- face-centered cubic Co(001) slab, 5.3 Å thick film: PW91 theoretical band gap 0.00 eV; vs lab value: bulk Co (A1, Fm-3m): band gap 0 eV (metallic, no gap)
- ordered SnS$_{1.25}$Se$_{0.75}$ (P3m1), Ta$_{\mathrm{Sn}}$ center (site 2 of 4), 8.33% Ta-doped: PBE0 (remark: doubtful) net spin moment of the cell 0.500 μB, largest spin moment on one atom 0.199 μB
- ordered PbS$_{0.5}$Se$_{0.5}$ (P4/nmm), Sb$_{\mathrm{S}}$ center, substituted fraction x = 1/8: optB88-vdW theoretical gap between filled and empty levels 0.000 eV
- ordered Al$_{0.5}$Ga$_{0.5}$As (P3m1): PBEsol lattice constant a 4.011 Å, lattice constant c 6.601 Å, density 4.452 g/cm³, mean distance to the nearest neighbour 2.460 Å, mean distance from Al to its 4 nearest neighbours 2.459 Å